First-principles data

Within DFT-r2SCAN, interstitial Na at the threading screw (c-type) dislocation in ZnO [P63mc] (Burgers vector [0001], line along [0001], lowest core structure found, one defect per 10.4 Å of line) is found to have a Na nearest-neighbour distance at the dislocation core (q = +1) of 2.19 Å, a Loewdin partial charge of the sodium atom at the dislocation core, for overall defect charge +1 of 0.68 e, a separation between the most favourable binding site and the centre of the dislocation core in charge state +1 of 1.1 Å and an excess Voronoi volume, in the undecorated dislocation core, of the lowest-energy site for defect charge +1 of 4.8 %.
Na on Al's site at the threading screw (c-type) dislocation in hexagonal aluminium nitride [P6_3mc] (Burgers vector b = [0001], ξ ∥ [0001], most stable core structure found, defect spacing of 10.0 Å along the dislocation line) was studied in DFT-r2SCAN, where its shortest interatomic distance from Na in the bulk crystal (charge state -2) equals 2.18 Å and its Löwdin charge of Na in the bulk, charge state -2 equals 0.81 e.